Simulation summary

| Crystal | System | Theory | Remark | Result |
|---|---|---|---|---|
| interstitial H near the a-ZrO2/a-SiO2 interface | 4.6 Å inside a-ZrO2 from interface 1, coordinated by 1 O (q = +1) or 3 Zr (q = -1) | TASK | one site in one model; its depth differs with its charge; the same calculation in HSE06 missed its lab check | Fermi level above the amorphous ZrO2 VBM at which charge states +1 and -1 have equal formation energy 3.46 eV |
| interstitial H near the a-ZrO2/a-Al2O3 interface | 2.7 Å inside a-Al2O3 from interface 1, coordinated by 1 O (q = +1) or 1 Al (q = -1) | r2SCAN | one site in one model; one charge is only metastable; the same calculation in HSE06 missed its lab check | Fermi level above the amorphous ZrO2 VBM at which charge states +1 and 0 have equal formation energy 4.91 eV |